DFT results

formula	space group	case	theory	remark	result
unsupported w-GaN(0001) film (P6_3mc, 4 cation layers)	-	(2×2) surface cell, OH⁻ on the positive face and H⁺ on the negative face, 3 of each added per 35 Å²	one-shot HSE06 on r2SCAN+rVV10 orbitals and geometries	not checked against measurements; sensitive to the arrangement of H; the k-mesh can miss a band edge	ionization energy (IE) of the surface toward which the polarization points 5.69 eV; ionisation energy at the polarisation's negative face 5.00 eV; electron affinity of the positive polar surface 2.54 eV; depth of the conduction band minimum below the vacuum level of the negative polar face 1.85 eV; computed Eg (counting any surface states) 3.15 eV
nitrogen incorporated in place of oxygen in an amorphous Ga-Zn-O network (Ga-to-Zn ratio of 2 to 1)	-	O site originally coordinated by two Ga (1.83, 1.94 Å) and one Zn (2.09 Å), Fermi level at the CBM, referenced to ½N2 and ½O2	DFT-r2SCAN	a learned potential made the glass; not checked against measurements, and a related check on crystals missed; one site in one model	formation energy in charge state -1 3.68 eV
ligand-exchange equilibrium [Sc(H2O)7]³⁺ + H3SiO4⁻ ⇄ [Sc(H3SiO4)(H2O)5]²⁺ + 2 H2O in aqueous medium	-	ligand, in any protonation state: silicate	PBE0-D3(BJ)/SMD//B3LYP-D4 with no outer waters	the same calculation in ωB97M-V/SMD missed its lab check; the method's mean absolute error on like measurements is 8.8 log units	log stability constant (log₁₀ K) at 25 °C 21.5
amorphous MoO3 slab with a surface OH density of 4.1 per nm², modeling the native oxide on molybdenum	-	HfCl4 adsorbed on a full inhibitor layer of acetic acid (bound by AcOH + OH* → C2H3O2* + H2O; 4.1 per nm²), less one molecule per cell,, lateral cell area 1.46 nm², under 10 Pa of gas	transition-state theory on ωB97M-V//r2SCAN+rVV10	not checked against measurements; a better pose may have been missed; a structure isn't fully relaxed; one patch of a glass that a learned potential made; the reference layer relaxed to a lower form; with estimated vibrations	log10 θeq of the intact molecule at 250 °C, neglecting reactions -2.4
amorphous phase of In-Ga-Zn-O with 5:1:3 cation stoichiometry	-	Zn atom (with a share of the trapped electrons; neighbours O at 1.97, 2.02 and 2.04 Å; nearest metal Zn at 2.51 Å; 1.67 Å from the defect) at an O vacancy (charge 0; the missing O was bonded to 2 In and 2 Zn; nearest metals Zn at 1.7 Å, Zn at 1.8 Å, In at 2.4 Å, In at 2.7 Å and Zn at 2.7 Å)	DFT-r2SCAN	a learned potential made the glass	additional s electron count in the atom's sphere compared with its defect-free value 0.06
reaction Al(dmap)I* → Al(dmap)* + I* on Al-terminated θ-CuAl2(001)	-	dmap: 1-dimethylamino-2-propoxide	harmonic transition-state theory on RPBE//rev-vdW-DF2	-	log10 of the forward rate coefficient in s⁻¹ at 200 °C 8.7; log10 of the forward rate coefficient in s⁻¹ at 300 °C 9.4; log10 of the forward rate coefficient in s⁻¹ at 400 °C 9.8
amorphous phase of In-Ga-Zn-O with 10:1:1 cation stoichiometry	-	Zn atom (bonded to 4 O; to 5 O without the defect; 2.09 Å from the defect) at an O vacancy (charge +2; the missing O was bonded to 3 In and 1 Zn; nearest metals Zn at 2.1 Å, In at 2.2 Å, In at 2.3 Å, In at 2.3 Å and Ga at 3.4 Å)	DFT-r2SCAN	not checked against measurements; a learned potential made the glass; without the cell's charged background, about 0.2 eV higher per unit of positive charge; with the core hole its sign may differ	initial-state contribution to the Zn 1s binding energy shift from the average over Zn atoms in the defect-free film -0.01 eV; ΔEB(Zn 1s, initial state) with respect to the same site in the defect-free cell 0.48 eV
gas-phase reaction Si(CH3)3(OCH3) + Si(OH)(NH2)3 → Si(CH3)3(OSi(NH2)3) + CH3OH	-	second reactant: a molecular model of a silanol on nitride; surface modeled: silicon nitride	CCSD(T)//ωB97X-D3(BJ)	not checked against measurements	reaction enthalpy ΔHr (298 K) -19.3 kJ/mol
gas-phase ion-pair formation e⁻ + GaMe2(NiPr2) → GaMe(NiPr2)⁺ + CH3⁻ + e⁻	-	-	PBE0-D3(BJ)//ωB97X-D3(BJ)	not checked against measurements	minimum energy thermochemically required for the reaction at 0 K 8.67 eV
a-SiO2 (4.1 OH/nm²)	-	reaction O-H* + TiCl4 → O-TiCl3* + HCl at a full inhibitor layer of bis(dimethylamino)dimethylsilane (bound by SiMe2(NMe2)2 + H* → SiC4H12N* + C2H7N; 2.1 per nm²), less one molecule per cell,, lateral cell area 1.45 nm², under 10 Pa of gas	transition-state theory on optB88-vdW//r2SCAN+rVV10	not checked against measurements; a higher saddle may lie on the way; an unconfirmed saddle; one patch of a glass that a learned potential made; the reference layer relaxed to a lower form; the slab has a lower form; with estimated vibrations	lg(r_net / s⁻¹) per site, competing pathways excluded, T = 150 °C 0.9; lg(r_net / s⁻¹) per site, competing pathways excluded, T = 250 °C 0.7; lg(r_net / s⁻¹) per site, competing pathways excluded, T = 350 °C 0.7
gaseous Si(NH2)(NMe2)3⁺	-	doublet, cation of: aminotris(dimethylamino)silane	ωB97X-D3(BJ)	-	minimum Hirshfeld spin population on a single dimethylamido ligand 0.00; max. Hirshfeld spin on one NMe2 ligand 0.49
WO3	P2_1/c	substitutional As impurity at the O site, Wyckoff site 4e with 2 W neighbors at an average distance of 1.91 Å, under the growth conditions most favorable to the defect, Δμ_As = 0 eV and Δμ_O = -2.3 eV relative to the elemental phases	r2SCAN with HSE06 band edges	a lower state may be missing; an unsure finite-size correction; not checked against measurements	formation energy at the VBM for charge state +5 -10.95 eV